Calculated properties

crystal  symmetry  method  ΔH$_f$ [eV/atom]
BeCu$_2$GeS$_4$  #121  r2SCAN+rVV10  -0.6
Mg$_7$Mo$_8$O$_{32}$  #5  r2SCAN+U  -2.3
pyrochlore gadolinium zirconate  -  r2SCAN  -3.7
Zr5Hg4C2N2  P3m1  r2SCAN  -0.9